DFT results

According to r²SCAN+rVV10, tetragonal Ba2H2Te (I4/mmm, tetragonal) has a magnetic moment of 0.0 μB per atom.
At the DFT (PBE) level, tetragonal O5SiSr3 (I4/mcm, tetragonal) shows a magnetic moment of 0.0 μB per atom.